1. Sc4As3S in Cmmm, neutral S-on-As antisite (site 1 of 2), 32-atom cell, from the pure elements: PET-OMat-S (machine-learned potential) E_form -1.00 eV
2. orthorhombic WMoGe4 in Cmmm, neutral Mo vacancy, relative to the pure elements, supercell of 36 atoms: DFT-PBEsol E_form 2.04 eV
3. MnCr2GeSe6 in R3, neutral Cr vacancy (site 2 of 2), 30-atom cell, from the pure elements: r2SCAN+rVV10 (remark: doubtful: it includes the strain energy of another functional's geometry) E_form 2.54 eV
4. Ag2HgBr4 in I-42m, neutral Br-on-Hg antisite, 35-atom cell, from the pure elements: DFT (LDA) (remark: doubtful: it includes the strain energy of another functional's geometry) E_form 1.56 eV
5. orthorhombic Ca2PtPdSn4 in Amm2, neutral Pt vacancy, relative to the pure elements, supercell of 32 atoms: MS-PBEl (remark: doubtful: it includes the strain energy of another functional's geometry) E_form 2.15 eV
6. monoclinic ScCu9In2 in C2/m, neutral In vacancy, relative to the pure elements, supercell of 36 atoms: DFT-PBEsol (remark: doubtful) E_form 1.45 eV
7. rhombohedral Ta3WC3 in R3m, neutral Ta vacancy (site 2 of 3), relative to the pure elements, supercell of 28 atoms: DFT (r2SCAN) E_form 3.97 eV
8. triclinic Bi5SbS4Te5 in P1, neutral Bi vacancy (site 2 of 5), relative to the pure elements, supercell of 30 atoms: vdW-DF-cx (remark: doubtful: it includes the strain energy of another functional's geometry) E_form 2.10 eV
9. hexagonal Tl3OAt in P63/mmc, neutral interstitial H atom, relative to the pure elements, supercell of 30 atoms: r2SCAN+D3(BJ)-ATM (remark: doubtful: it includes the strain energy of another functional's geometry) E_form 2.00 eV
10. triclinic Ga4Al3As7 in P1, neutral antisite As on the Ga sublattice (site 2 of 2), relative to the pure elements, supercell of 42 atoms: DFT (r2SCAN) E_form 2.36 eV
11. Mg3Ag7Ga2 in I4/mmm, neutral Ga vacancy, 24-atom cell, from the pure elements: BLYP (remark: doubtful: it includes the strain energy of another functional's geometry) E_form 0.27 eV
12. Ni4AuAgIn6 in P2/m, neutral Ag-on-Ni antisite (site 3 of 4), 36-atom cell, from the pure elements: hybrid DFT (HSE06) (remark: doubtful: it includes the strain energy of another functional's geometry) E_form 0.67 eV